DFT results

HSE06 on r2SCAN geometries predicts that an H atom (neighbours Ga at 1.59 Å (which has 4 O); nearest O at 2.53 and 2.57 Å) at an O vacancy holding one H (charge 0; as H on metal; the missing O was bonded to 3 Ga; nearest metals Ga at 1.6 Å, Ga at 1.7 Å, Ga at 1.9 Å, Zn at 3.2 Å and Ga at 3.3 Å) in amorphous Ga-Zn mixed oxide with a molar Ga-to-Zn ratio of 5:1 (remark: a learned potential made the glass; this form is never the stable one in HSE06) has a s-orbital spin population in the atom's PAW sphere of 0.003 electrons.
HSE06 on r2SCAN geometries gives an In atom (neighbours O at 2.04, 2.06, 2.11 and 2.18 Å; nearest metal Ga at 3.06 Å; 2.29 Å from the defect) at an O vacancy (charge +1; the missing O was bonded to 2 In, 1 Ga and 1 Zn; nearest metals Ga at 1.6 Å, In at 2.2 Å, In at 2.3 Å, Zn at 2.6 Å and Ga at 3.2 Å) in In-Ga-Zn oxide (amorphous, 3:1:1 metal atomic ratio) (remark: a learned potential made the glass; the structure isn't a minimum in HSE06; it may ionize in a larger cell; this form is never the stable one in HSE06) a s-orbital spin population in the atom's PAW sphere of 0.009 electrons, a p spin population ρp inside the atom's PAW sphere of 0.002 electrons and a d-projected spin population within the atomic PAW sphere of 0.003 electrons.
r2SCAN meta-GGA predicts that a Zn atom (neighbours O at 1.97, 1.98, 1.98 and 2.01 Å; H at 1.72 Å; nearest metal Zn at 2.80 Å; 1.72 Å from the defect) at interstitial H (charge 0; as H on metal; nearest metals Zn at 1.7 Å, In at 2.3 Å, Zn at 2.4 Å, Zn at 2.6 Å and In at 3.2 Å) in amorphous In-Zn oxide (In:Zn = 2:1) (remark: a learned potential made the glass; the structure isn't a minimum in HSE06; this form is never the stable one in HSE06) has a s-orbital spin population in the atom's PAW sphere of -0.014 electrons, a p spin population ρp inside the atom's PAW sphere of -0.010 electrons and a d-projected spin population within the atomic PAW sphere of 0.104 electrons.
HSE06 on r2SCAN geometries gives an In atom (neighbours O at 2.10, 2.14, 2.20, 2.28, 2.29 and 2.32 Å; nearest metal Zn at 3.01 Å; 3.93 Å from the defect) at an O vacancy (charge +1; the missing O was bonded to 1 In, 1 Ga and 2 Zn; nearest metals Ga at 1.9 Å, Zn at 2.3 Å, In at 2.4 Å, Zn at 2.4 Å and In at 3.6 Å) in amorphous InGaZnO4 (a-InGaZnO4) (remark: a learned potential made the glass; it may ionize in a larger cell; this form is never the stable one in HSE06) a s-orbital spin population in the atom's PAW sphere of 0.003 electrons, a p spin population ρp inside the atom's PAW sphere of 0.001 electrons and a d-projected spin population within the atomic PAW sphere of 0.000 electrons.
r2SCAN meta-GGA gives an In atom (neighbours O at 2.11, 2.16, 2.17, 2.21 and 2.46 Å; nearest metal Zn at 3.02 Å; 2.11 Å from the defect) at an O vacancy (charge +1; the missing O was bonded to 3 In and 1 Zn; nearest metals Zn at 1.9 Å, In at 2.1 Å, In at 2.2 Å, In at 2.8 Å and Zn at 3.0 Å) in In-Ga-Zn oxide (amorphous, 5:1:3 metal atomic ratio) (remark: a learned potential made the glass; it may ionize in a larger cell; this form is never the stable one in HSE06) a s-orbital spin population in the atom's PAW sphere of 0.051 electrons, a p spin population ρp inside the atom's PAW sphere of 0.030 electrons and a d-projected spin population within the atomic PAW sphere of 0.008 electrons.
LAK on r2SCAN geometries predicts that an O atom (neighbours Ga at 1.81 Å (which has 4 O), In at 1.98 Å (4 O); 2.3 Å from the defect) at an O vacancy (charge +1; the missing O was bonded to 2 In and 1 Ga; nearest metals Ga at 1.9 Å, In at 2.1 Å, In at 2.7 Å, Ga at 3.5 Å and Ga at 3.5 Å) in amorphous In-Ga oxide (In:Ga = 1:2) (remark: a learned potential made the glass; this form is never the stable one in HSE06) has a s-orbital spin population in the atom's PAW sphere of 0.004 electrons and a p spin population ρp inside the atom's PAW sphere of 0.044 electrons.
HSE06 on r2SCAN geometries gives an O atom (neighbours Ga at 1.87 Å (which has 3 O), Ga at 1.94 Å (4 O), In at 2.04 Å (4 O); 2.58 Å from the defect) at an O vacancy (charge +1; the missing O was bonded to 1 In and 2 Ga; nearest metals Ga at 1.8 Å, Ga at 1.9 Å, In at 2.3 Å, In at 3.5 Å and Ga at 3.6 Å) in amorphous In-Ga mixed oxide with a molar In-to-Ga ratio of 1:1 (remark: a learned potential made the glass; this form is never the stable one in HSE06) a s-orbital spin population in the atom's PAW sphere of 0.007 electrons and a p spin population ρp inside the atom's PAW sphere of 0.053 electrons.
HSE06 on r2SCAN geometries predicts that an O atom (neighbours Zn at 1.92 Å (which has 4 O), Zn at 2.08 Å (5 O), Zn at 2.14 Å (5 O), In at 2.19 Å (6 O); 2.4 Å from the defect) at interstitial H (charge 0; as H on metal; nearest metals Zn at 1.8 Å, Zn at 1.8 Å, Zn at 1.8 Å, In at 2.9 Å and Zn at 3.3 Å) in In-Ga-Zn oxide (amorphous, 5:1:6 metal atomic ratio) (remark: a learned potential made the glass; the structure isn't a minimum in HSE06; this form is never the stable one in HSE06) has a s-orbital spin population in the atom's PAW sphere of 0.004 electrons and a p spin population ρp inside the atom's PAW sphere of 0.130 electrons.